Computed values

According to DFT (PBEsol), trigonal Zn2ZrN2 (space group P-3m1) (remark: doubtful: the cell is unstable against strain in DFT) has an elastic modulus C11 of 302.0 GPa, an elastic modulus C12 of 96.24 GPa, an elastic modulus C13 of 58.90 GPa, an elastic modulus C33 of 253.7 GPa and an elastic modulus C44 of -109.3 GPa.
According to SevenNet-0 (machine-learned potential), cubic ZrPtPdIn (space group F-43m) has an elastic modulus C11 of 139.5 GPa, an elastic modulus C12 of 154.7 GPa and an elastic modulus C44 of 43.07 GPa.
According to PET-OMat-S (machine-learned potential), tetragonal Ti3Mo2Zn (space group P4/mmm) has an elastic modulus C11 of 179.5 GPa, an elastic modulus C12 of 119.3 GPa, an elastic modulus C13 of 107.1 GPa, an elastic modulus C33 of 161.1 GPa and an elastic modulus C44 of -10.12 GPa.
At the SevenNet-0 (machine-learned potential) level, hexagonal AgNiP (space group P-6m2) (remark: doubtful: it relaxed to a cell whose proportions differ from the given one's by over 8%) shows an elastic modulus C11 of 198.7 GPa, an elastic modulus C12 of 236.1 GPa, an elastic modulus C13 of 76.09 GPa, an elastic modulus C33 of 84.99 GPa and an elastic modulus C44 of -1.36 GPa.
At the PET-MAD-S 1.6 (machine-learned potential) level, tetragonal CuAg2Sn (space group I4/mmm) shows an elastic modulus C11 of 98.32 GPa, an elastic modulus C12 of 109.9 GPa, an elastic modulus C13 of 65.29 GPa, an elastic modulus C33 of 118.8 GPa and an elastic modulus C44 of 13.38 GPa.
At the HSE06 hybrid DFT level, Ti2Ir3Ga (space group P4/mmm) (remark: doubtful: the cell is unstable against strain in DFT) shows an elastic modulus C11 of 111.7 GPa, an elastic modulus C12 of 464.1 GPa, an elastic modulus C13 of 148.1 GPa, an elastic modulus C33 of 465.2 GPa and an elastic modulus C44 of 91.30 GPa.
According to DFT (PBEsol), tetragonal ZrMo3Ge2 (space group I4mm) (remark: doubtful: the cell is unstable against strain in DFT) has an elastic modulus C11 of 111.7 GPa, an elastic modulus C12 of 143.7 GPa, an elastic modulus C13 of 168.5 GPa, an elastic modulus C33 of 309.8 GPa and an elastic modulus C44 of 40.06 GPa.
According to DFT (PBEsol), PdGeF6 (space group R-3m) has an elastic modulus C11 of 5.44 GPa, an elastic modulus C12 of 2.16 GPa, an elastic modulus C13 of 10.49 GPa, an elastic modulus C33 of 131.6 GPa and an elastic modulus C44 of 8.14 GPa.
At the MACE-MPA-0 (machine-learned potential) level, rhombohedral Ag2SnTeO6 (space group R3) (remark: doubtful: the cell is unstable against strain in DFT) shows an elastic modulus C11 of 160.7 GPa, an elastic modulus C12 of 84.31 GPa, an elastic modulus C13 of 46.13 GPa, an elastic modulus C33 of 88.85 GPa and an elastic modulus C44 of -8.30 GPa.
At the HSE06 hybrid DFT level, cubic TaRhPtCu (space group F-43m) (remark: doubtful: the cell is unstable against strain in DFT) shows an elastic modulus C11 of 96.91 GPa, an elastic modulus C12 of 317.1 GPa and an elastic modulus C44 of 108.9 GPa.
According to DFT (PBEsol), tetragonal strontium aluminum niobate (space group I4/m) has an elastic modulus C11 of 326.4 GPa, an elastic modulus C12 of 85.67 GPa, an elastic modulus C13 of 120.2 GPa and an elastic modulus C33 of 310.9 GPa.
According to AM05, tetragonal CsNa2CuO2 (space group I4/mmm) has an elastic modulus C11 of 67.20 GPa, an elastic modulus C12 of 22.37 GPa, an elastic modulus C13 of 32.94 GPa, an elastic modulus C33 of 54.16 GPa and an elastic modulus C44 of 4.83 GPa.
According to r2SCAN meta-GGA, tetragonal ScLa2Y (space group P4/mmm) (remark: doubtful: the cell is unstable against strain in DFT) has an elastic modulus C11 of 76.32 GPa, an elastic modulus C12 of -0.26 GPa, an elastic modulus C13 of 30.41 GPa, an elastic modulus C33 of 39.58 GPa and an elastic modulus C44 of 37.29 GPa.
According to PET-MAD-S 1.6+D3(BJ) (machine-learned potential), cubic CaBeSi (space group F-43m) (remark: doubtful: the cell is unstable against strain in DFT) has an elastic modulus C11 of 123.1 GPa, an elastic modulus C12 of 22.83 GPa and an elastic modulus C44 of -6.95 GPa.
According to MACE-MPA-0 (machine-learned potential), tetragonal PdCuSi2 (space group P4/mmm) (remark: doubtful: the cell is unstable against strain in DFT) has an elastic modulus C11 of 136.4 GPa, an elastic modulus C12 of 126.3 GPa, an elastic modulus C13 of 117.1 GPa, an elastic modulus C33 of 205.8 GPa and an elastic modulus C44 of -23.57 GPa.
At the EAM (force field) level, MgZr2Al (space group P4/mmm) shows an elastic modulus C11 of 161.1 GPa, an elastic modulus C12 of 57.88 GPa, an elastic modulus C13 of 77.22 GPa, an elastic modulus C33 of 113.0 GPa and an elastic modulus C44 of 33.88 GPa.
According to DFT (PBEsol), rhombohedral magnesium germanium nitride (space group R-3m) (remark: doubtful: the cell is unstable against strain in DFT) has an elastic modulus C11 of 126.1 GPa, an elastic modulus C12 of 43.55 GPa, an elastic modulus C13 of 47.24 GPa, an elastic modulus C33 of 325.3 GPa and an elastic modulus C44 of -34.81 GPa.
According to DFT (PBEsol), AuIn (space group P4/nmm) (remark: doubtful: the cell is unstable against strain in DFT) has an elastic modulus C11 of 70.91 GPa, an elastic modulus C12 of 59.60 GPa, an elastic modulus C13 of 40.67 GPa, an elastic modulus C33 of 203.4 GPa and an elastic modulus C44 of -210.4 GPa.
At the PBEsol+D3(BJ) level, cubic InSnP (space group F-43m) shows an elastic modulus C11 of 41.98 GPa, an elastic modulus C12 of 59.50 GPa and an elastic modulus C44 of -44.28 GPa.
At the DFT (PBEsol) level, Pt2AsTe (space group P-6m2) (remark: doubtful: the cell is unstable against strain in DFT) shows an elastic modulus C11 of 164.6 GPa, an elastic modulus C12 of 139.1 GPa, an elastic modulus C13 of 125.1 GPa, an elastic modulus C33 of 224.2 GPa and an elastic modulus C44 of -21.41 GPa.
According to PET-OMat-S (machine-learned potential), tetragonal magnesium molybdate (space group I41/amd) has an elastic modulus C11 of 75.31 GPa, an elastic modulus C12 of 172.9 GPa, an elastic modulus C13 of 66.77 GPa, an elastic modulus C33 of 87.50 GPa and an elastic modulus C44 of -5.04 GPa.
According to MACE-MPA-0 (machine-learned potential), rhombohedral sodium hydrogen selenide (space group R-3m) has an elastic modulus C11 of 20.46 GPa, an elastic modulus C12 of 27.20 GPa, an elastic modulus C13 of 11.35 GPa, an elastic modulus C33 of 27.71 GPa and an elastic modulus C44 of 8.60 GPa.
At the PET-OMat-S (machine-learned potential) level, tetragonal Sr2RuRhGe2 (space group P-4m2) (remark: doubtful: it relaxed to a cell whose proportions differ from the given one's by over 8%) shows an elastic modulus C11 of 111.6 GPa, an elastic modulus C12 of 31.64 GPa, an elastic modulus C13 of 10.91 GPa, an elastic modulus C33 of -11.94 GPa and an elastic modulus C44 of 22.52 GPa.
According to PET-MAD-S 1.6 (machine-learned potential), tetragonal ScPt3Al2 (space group P4/mmm) (remark: doubtful: the cell is unstable against strain in DFT) has an elastic modulus C11 of 140.6 GPa, an elastic modulus C12 of 175.9 GPa, an elastic modulus C13 of 144.0 GPa, an elastic modulus C33 of 233.1 GPa and an elastic modulus C44 of 78.84 GPa.